HfNbTi2N2 (hafnium niobium titanium nitride) (Pm, no. 6)
functional: r2SCAN meta-GGA
mean distance from the Nb site to its 3 nearest neighbours: 2.183 Å

intermetallic YHfAg (P21/m, no. 11)
functional: HSE06 hybrid DFT
density of states within about 0.4 eV of the Fermi level: 0.610 states/eV per atom